Simulation summary

Calculations on an atomically thin sheet of YVS₆ (+1.2% biaxial strain in its plane) with DFT-PBEsol (remark: doubtful) yield a strain energy per atom of 1.227 meV per atom and a mean in-plane 2D stress (positive = tensile) of 1.091 N/m.

With DFT-PBEsol, we obtain for Al₃GaTe₄ (space group I422) (at 1.5 GPa) a volumetric strain of -4.223 %.

With DFT-PBEsol, we obtain for SiC (space group P6₃/mmc) a density of states N(E) averaged over approximately EF ± 0.2 eV of 0.114 states/eV per atom and a structural energy difference relative to the P63mc form of 707.9 meV per atom.

Calculations on Ti7NiSi8 (space group Cm) (+1.6% biaxial strain in the (100) plane) with DFT-PBEsol yield a unit cell dimension a of 9.885 Å, a b-axis lattice constant of 7.348 Å, a cell parameter along the c axis of 8.197 Å, a crystallographic density Dx of 4.408 g/cm³, an average nearest-neighbor distance of 2.460 Å and a shortest Si–X distance (X in the first shell) of 2.393 Å.